| Crystal | Symmetry | System | Theory | Remark | E_vac − E_CBM [eV] | expt. |
|---|---|---|---|---|---|---|
| Sr₂ZrTiO₆(100) surface | #87 | 5.6 Å thin film | LDA+U | - | 1.3 | - |
| CdHgAsI(11-20) surface | #160 | 9.2 Å thin film | DFT (PBE) | - | 4.1 | - |
| In₂AlSb₂As(11-20) surface | #156 | 4.4 Å thin film | DFT (LDA) | - | 3.8 | - |
| rutile HfO₂(100) surface | - | 7.3 Å thin film | DFT (PBE) | - | 3.8 | HfO2 (phase not stated): electron affinity = 2.5 eV |
| Ag₂Cu₃Cl₄Br(11-20) surface | #160 | 7.9 Å thin film | DFT (LDA) | - | 4.6 | - |
| ordered GaTe₀.₅Se₀.₅ | #164 | two-dimensional crystal, layer count 2 | PBE+D3(BJ) | - | 4.3 | - |
| ordered Sn₀.₅Ge₀.₂₅Si₀.₂₅(11-20) surface | #156 | 8.6 Å thick hydrogen-passivated film | DFT (PBE) | - | 3.7 | - |
| Hg2SeTe | Pmc21 | (110) surface, 11.6 Å film | DFT (PBEsol) | - | 4.7 | - |
| 4H-GaSe | - | two-dimensional crystal, layer count 4 | HSE06@PBE | - | 3.6 | GaSe (phase not stated): electron affinity = 3.35 eV |
| wakefieldite (YVO₄) | - | (100) facet, 10.7 Å thin film | hybrid DFT (HSE06) | - | 4.1 | - |
| zinc-blende AlP(110) surface | #216 | 7.8 Å thin film | MS2 | - | 4.3 | - |
| ordered GaTe₀.₅S₀.₅ | - | two-dimensional crystal | PBE+D3 | doubtful | 3.9 | - |
| ordered InSe₀.₅S₀.₅(100) surface | #31 | 6.1 Å thin film | HSE06@PBE | - | 4.6 | - |
| MgZn₂Se₃(11-20) surface | #156 | 4.1 Å thin film | DFT (PBEsol) | - | 3.4 | - |
| zinc-blende MgSe(110) surface | #216 | 6.3 Å thin film | vdW-DF | - | 3.2 | - |
| baddeleyite-type TiO₂(001) surface | - | 5.0 Å thin film | DFT (LDA) | - | 5.1 | TiO2 (rutile, P42/mnm): electron affinity = 3.9 eV (approximate) |
| CdI2-type SnSe₂ | - | two-dimensional crystal, layer count 3 | PBE+D3(BJ) | - | 5.2 | SnSe2 (P-3m1): electron affinity = 5.18 eV (n-type) |
| Tl₂O | - | N_O center in a sheet, substituted fraction x = 1/12 | DFT (r2SCAN) | - | 4.1 | - |
| 3C-SiC(110) surface | #216 | 9.3 Å thick hydrogen-passivated film | DFT (PBEsol) | - | 3.2 | - |
| scheelite-type RbTcO₄(001) surface | - | 6.5 Å thin film | DFT (PBEsol) | - | 3.8 | - |
| AlN(10-10) surface | - | 5.4 Å thin film | LAK | - | 2.9 | AlN (wurtzite, P63mc): electron affinity = 1.9 eV (298 K) |
| Al₄GeO₈(001) surface | #12 | 22.9 Å thin film | DFT (PBE) | - | 4.6 | - |
| ordered Sn₀.₂₅Si₀.₇₅(100) surface | #31 | 8.1 Å thick hydrogen-passivated film | HSE06@PBE | - | 3.3 | - |
| ordered Mg₀.₈Zn₀.₂O(110) surface | #87 | 4.7 Å thin film | DFT (PBE) | - | 2.8 | - |